First-principles data

TiV4Cr (space group C2/m), (010) surface, 4.1 Å film by r2SCAN → avg. NN distance rNN 2.327 angstrom, z_max − z_min of the slab's atomic positions 2.071 angstrom, shortest interatomic distance d_min 2.284 angstrom
Nb2W5C7 (space group P-6m2) by EV93 → DOS near EF (about ±0.4 eV) 0.353 states/eV per atom
W₄Mo₃ (space group R3m) by r2SCAN-L → DOS near EF (about ±0.4 eV) 0.535 states/eV per atom
ZrTaRu (space group I4mm) by PBEsol (remark: without LO-TO splitting) → top zone-centre optical mode 229 cm^-1
anti-ReO3-type Na₃N, phosphorus incorporated on the nitrogen sublattice, 1 in 8 by HSE06 (remark: doubtful: it includes the strain energy of another functional's geometry) → substitution energy -1.7 eV
Zr₂Rh₂Ag (space group P4/mbm) by r2SCAN → E_f -0.6 eV atom⁻¹
PtIn₂ (space group I4/mcm) by PBEsol → DOS near EF (about ±0.2 eV) 0.385 states/eV per atom
CaAl4O7 (space group C2/c), Ba substituting for Ca, 1 in 4 by SCAN → calculated largest energy gap near the Fermi level 4.482 eV, calculated electronic gap between occupied and empty levels 4.482 eV
In2TiF6 (space group C2/m), S substituting for F (site 1 of 2), 1 in 18 by PBEsol (remark: doubtful) → net μ_spin per cell 0.981 μB
La9ScSn2 (space group P4/mmm) by LDA → DOS near EF (about ±0.4 eV) 1.283 states/eV per atom
(001) MgB₄ surface (space group Pnma), 7.4 Å film by HSE12s → IP 3.7 eV
(100) CdHg₄S₂Se₃ surface (space group Imm2), 8.5 Å film by HSE06 → IP 6.0 eV
(110) La₃Ni₃Ge₂ surface (space group Cmcm), 7.8 Å film by HISS (remark: doubtful: it includes the strain energy of another functional's geometry) → surface energy γ 1.1 J/m^2
WIrRhAl (space group I4/mmm) by HSE06 → calculated band gap Eg 0.0 eV
Ti₃Pt (space group Pm3̄n) by PBEsol+DMFT → maximum dynamically screened moment of a d shell in the paramagnetic state 0.197 μB, largest instantaneous d-shell magnetic moment 1.642 μB
Sc4O (space group Pm-3m) by r2SCAN → unit-cell edge length a 4.553 angstrom
(110) HfZr₂NbN₄ surface (space group P4/mmm), 9.0 Å film by r2SCAN+D3(BJ)-ATM → DOS near EF (about ±0.2 eV) 0.306 states/eV per atom
MgAuCu2 (space group I4/mmm) by HSE06 → calculated band gap Eg 0.0 eV
LiAgAl2S4 (space group I-4), neutral Al vacancy (site 2 of 2), 32-atom cell, from the pure elements by AM05 (remark: doubtful: it includes the strain energy of another functional's geometry) → defect formation enthalpy ΔHf 6.2 eV
FeCuIr₄Al₈ (space group Pmmm) by PBEsol → DOS near EF (about ±0.4 eV) 0.409 states/eV per atom, ΔH_mix relative to FeIr₂Al₄ (P4/mmm) and CuIr₂Al₄ (P4/mmm) -0.045 meV/atom
Ti₂AlC MAX phase (space group P6₃/mmc), vanadium incorporated on the aluminum sublattice, 1 in 8 by optB86b-vdW → DOS near EF (about ±0.4 eV) 0.549 states/eV per atom, electron spin polarization in an energy window around EF 5.61 %, net μ_spin per cell 2.556 μB, max. atomic spin moment ms 1.506 μB
Y₈C₄Bi (space group C2/m) by optB88-vdW (remark: doubtful: it includes the strain energy of another functional's geometry) → E_f -0.5 eV atom⁻¹
CdZn4Se3Te2 (space group Imm2), (010) surface, 8.4 Å film by N12-SX → calculated band gap Eg 2.2 eV
K2NiF4-type Ca2SiO4 (space group I4/mmm), Pd substituting for Ca, 1 in 10 by HSE06 → calculated largest energy gap near the Fermi level 3.009 eV, calculated electronic gap between occupied and empty levels 2.646 eV, net μ_spin per cell 2 μB, max. atomic spin moment ms 1.380 μB
WMo2Se4Te2, As substituting for Se (site 2 of 4) in a sheet, 1 in 12 by PBEsol (remark: doubtful) → vacuum work function 5.4 eV
Ni₂InBi (space group P6̄m2) by r2SCAN → unit-cell edge length a 5.358 angstrom, c-axis lattice parameter 8.668 angstrom
Zr₃Zn₃N (space group Fd3̄m), titanium incorporated on the zirconium sublattice, 1 in 12 by PBEsol → substitution energy 0.2 eV
Bi4Fe8SO17 (space group Pm) by rMGGAC (remark: not the ground state) → max. atomic spin moment ms 4.231 μB
Ba₆Zn₃InGe₄ (space group C2) by SOGGA (remark: doubtful: it includes the strain energy of another functional's geometry) → ΔH_mix relative to Ba₃Zn₂Ge₂ (Immm) and Ba₃In₂Ge₂ (Immm) 5.337 meV/atom
(100) V₇Sn surface (space group I4/mmm), 6.4 Å film by r2SCAN → vacuum work function 4.6 eV
InAlPSb (space group P3m1), (11-20) surface, 6.3 Å film by r2SCAN → IP 5.3 eV
rock-salt ThN (space group Fm-3m), (001) surface, 7.7 Å film by PBEsol → DOS near EF (about ±0.2 eV) 0.382 states/eV per atom